Calculated properties

HSE06 predicts that an O vacancy with added F near the interface of amorphous SiO2 on amorphous InGaZnO4 (model 2) (6.6 Å into the amorphous InGaZnO4 from interface 1) (remark: one site in one model; not checked against measurements) has a fluorine binding energy (positive when bound, relative to the free atom) for a charge-conserving reaction at q = +1 of 6.16 eV and a binding energy Eb referenced to an isolated F atom, positive for a bound state, for the Fermi level at the conduction band minimum of amorphous InGaZnO₄ of 5.52 eV.
r2SCAN molecular dynamics predicts that the carbon recoil atom in SiC in P6₃mc, no. 186 (4H polytype, on one of the polytype's inequivalent sites, bonded to 4 Si, 192-atom cell at 0 K, kicked along [-0.03 -0.97 1 0.8], 57° from pointing at a bonded neighbour, on a line that passes 1.6 Å from the Si atom 4.1 Å ahead, one trajectory after a recoil of 22.6 eV) has a potential energy relative to the perfect crystal at 272.11 fs of 15.32 eV and a potential energy relative to the perfect crystal at 407.2 fs of 13.94 eV.
r2SCAN gives an O atom (bonded to 4 In; 3.06 Å from the defect) at an O vacancy (charge 0; the missing O was bonded to 3 In; nearest metals In at 1.7 Å, In at 1.9 Å, In at 2.3 Å, In at 3.1 Å and Ga at 3.3 Å) in amorphous multicomponent oxide with In, Ga and Zn cations in a mole ratio of 2:1:1 (remark: such values missed their lab check; a learned potential made the glass) a C_Q (e²qQ/h) of ¹⁷O of 2.86 MHz and an asymmetry parameter η of the electric field gradient tensor of 0.78.
a collision-limit estimate on ωB97M-V//PBE0-D3(BJ) predicts that the gas-phase reaction ZrCl4(OMe2) → ZrCl4 + Me2O (remark: not checked against measurements) has an upper limit of log10 k∞ (k∞ in s⁻¹) at 200 °C of 9.5, an upper limit of log10 k∞ (k∞ in s⁻¹) at 300 °C of 10.9 and an upper limit of log10 k∞ (k∞ in s⁻¹) at 400 °C of 11.9.
ωB97X-D3(BJ) gives gaseous Ta(NtBu)H2⁺ (singlet, cation of: (tert-butylimido)dihydridotantalum) a ZPE correction of 3.836 eV.
PBEsol predicts that the band of the wag of GeH2 bonded to two Ge (mixed with the twist of GeH2 bonded to two Ge; 2 modes per cell) at the reacting site before the step H* + H* → H2(g) (with both atoms from the first of two neighbouring top atoms that aren't dimerised (GeH-H and GeH-H); each site atom also has an outer H) on H-covered Ge(001)-2×1 (2.6 nm² cell) (remark: not checked against measurements) has an IIR per cell (E ⊥ surface) of 0.0 km/mol.
transition-state theory on r2SCAN+rVV10 gives the reaction EtI → I* + C2H5* (EtI = iodoethane) on amorphous HfO₂ with 6.7 OH/nm² (1.19 nm² cell, gas at 10 Pa) (remark: this method missed its lab check on sticking probabilities; one patch of a glass that a learned potential made; the product can fall back, so it assumes a further step that takes 1 s; with estimated vibrations) a log10 of net reaction events per site per second at 150 °C, disregarding competing reactions of -3.0, a log10 of net reaction events per site per second at 250 °C, disregarding competing reactions of -2.4, a log10 of net reaction events per site per second at 350 °C, disregarding competing reactions of -2.1 and a log10 of net reaction events per site per second at 450 °C, disregarding competing reactions of -3.1.
HSE06-D3(BJ)//r2SCAN+rVV10 predicts that the reaction N-SiH2I* + H → N-SiHI* + H2 (hydrogen abstraction by a radical; following N-H* + SiH2I2 → N-SiH2I* + HI; the grafted Si is bonded to one NH of the surface) on β-phase Si₃N₄(0001) at coverages of 6.0 NH₂ nm⁻² and 6.0 NH nm⁻² (1.50 nm² cell) (remark: not checked against measurements) has an energy of reaction ΔEr (reactants and products both separated) of -0.67 eV, a relative energy of the adsorbed product state before desorption (separated reactants = 0) of -0.75 eV and a desorption energy of the gaseous byproduct of 0.08 eV.